At the SevenNet-l3i5 (machine-learned potential) level, rhombohedral BaLaSn2O6 (barium lanthanum tin oxide) (#155) shows a lowest optical phonon at the zone centre (negative if imaginary) of -118.5 cm⁻¹. According to GGA-PBE, Ga6AlN7 (C2/m) has a shear modulus (Hill average) of 146.5 GPa, a Young's modulus (Hill average) of 358.4 GPa, a Poisson's ratio (Hill average) of 0.223, a longitudinal speed of sound in a polycrystal of 7.801 km/s and a transverse speed of sound in a polycrystal of 4.657 km/s.